{"formula": "BaMnSe2", "sg": "Pnma", "case": "(100) surface", "xc": "r2SCAN+rVV10", "surface energy [J/m^2]": 0.63}
{"formula": "K2LiGaF6 (110) surface", "sg": "#225", "xc": "r2SCAN meta-GGA", "surface energy [J/m^2]": 0.52}
{"formula": "TmTa2N4 (001) surface", "sg": "#63", "xc": "r2SCAN meta-GGA", "surface energy [J/m^2]": 1.92}
{"formula": "Bi2ScS4Br (20-1) surface", "sg": "#12", "xc": "r2SCAN+rVV10", "surface energy [J/m^2]": 0.37}
{"formula": "MgHgZn2S4 (102) surface", "sg": "#121", "xc": "r2SCAN meta-GGA", "surface energy [J/m^2]": 0.48}
{"formula": "In3SbTe3 (310) surface", "sg": "#8", "xc": "r2SCAN+rVV10", "surface energy [J/m^2]": 0.48}
{"formula": "Nb5Ga3 (321) surface", "sg": "#140", "xc": "DFT (PBEsol)", "surface energy [J/m^2]": 2.43}
{"formula": "kesterite-type Ag2ZnGeS4 (110) surface", "xc": "r2SCAN+rVV10", "surface energy [J/m^2]": 0.71}
{"formula": "Nb3O (20-25) surface", "sg": "#167", "xc": "r2SCAN meta-GGA", "surface energy [J/m^2]": 2.09}
{"formula": "Sm2Dy3Ge4 (001) surface", "sg": "#14", "xc": "r2SCAN meta-GGA", "remark": "perhaps lowered by a distortion", "surface energy [J/m^2]": 1.18}
{"formula": "Be2Ge2As3P (100) surface", "sg": "#5", "xc": "r2SCAN+rVV10", "surface energy [J/m^2]": 1.23}
{"formula": "NbWB3 (131) surface", "sg": "#63", "xc": "r2SCAN meta-GGA", "surface energy [J/m^2]": 2.15}